Calculated properties

With r2SCAN, we obtain for V<sub>Rh</sub><sup>0</sup> (site 1 of 2) in BaRh<sub>2</sub>Si<sub>9</sub> (P-1) (calculated in a cell of 48 atoms) a calculated energy of the lowest unoccupied state relative to the highest occupied state of 0.000 eV.
Calculations on Ta2Nb5MoAsP7 (P1) (far pair) with HSE06 yield a calculated energy of the lowest unoccupied state relative to the highest occupied state of 0.000 eV.
Calculations on Rb<sub>Ba</sub> (site 1 of 2) in Ba<sub>2</sub>ZnO<sub>3</sub> (C2/c) (1 out of 8) with HSE06 (remark: doubtful: the run may have ended in a false, metastable or unconverged electronic or spin state) yield a calculated energy of the lowest unoccupied state relative to the highest occupied state of 0.000 eV.
Calculations on Te<sub>Cu</sub> in stannite-type Cu<sub>2</sub>HgGeS<sub>4</sub> (1 out of 10) with LDA yield a calculated energy of the lowest unoccupied state relative to the highest occupied state of 0.000 eV.
Calculations on Sr<sub>2</sub>CuCrO<sub>3</sub>S (P4/nmm) with LDA yield a calculated energy of the lowest unoccupied state relative to the highest occupied state of 0.033 eV.
With HSE06, we obtain for Sn<sub>Sb</sub> (site 2 of 4) in In<sub>3</sub>Al<sub>2</sub>PSb<sub>4</sub> (R3m) (1 out of 16) a calculated energy of the lowest unoccupied state relative to the highest occupied state of 0.000 eV.
With BEEF-vdW, we obtain for In<sub>5</sub>GaAs<sub>4</sub>Sb<sub>2</sub> (P3m1) a calculated energy of the lowest unoccupied state relative to the highest occupied state of 0.000 eV.
With HSE06, we obtain for Eu substituting for La in delafossite LaCuO2 (R-3m) (12.5% Eu) a calculated energy of the lowest unoccupied state relative to the highest occupied state of 2.375 eV, a net spin magnetisation per cell of 6 Bohr magnetons and a maximum spin magnetic moment on a single atom of 5.999 Bohr magnetons.
With r2SCAN, we obtain for As<sub>Se</sub> in a sheet of Sn<sub>3</sub>S<sub>4</sub>Se<sub>2</sub> (x_As = 25%) a calculated energy of the lowest unoccupied state relative to the highest occupied state of 0.000 eV.
Calculations on Pb<sub>Ga</sub> (site 2 of 3) in In<sub>2</sub>Ga<sub>3</sub>AlP<sub>6</sub> (Pm) (1 out of 6) with PBEsol yield a calculated energy of the lowest unoccupied state relative to the highest occupied state of 0.000 eV.
Calculations on Ga<sub>Cd</sub> in Cu<sub>2</sub>CdSiS<sub>2</sub>Se<sub>2</sub> (C2) (1 out of 4) with r2SCAN+D3(BJ)-ATM yield a calculated energy of the lowest unoccupied state relative to the highest occupied state of 0.000 eV.
Calculations on Ge<sub>Sn</sub> in HgSnSe (P3m1) (1 out of 9) with PBEsol yield a calculated energy of the lowest unoccupied state relative to the highest occupied state of 0.000 eV.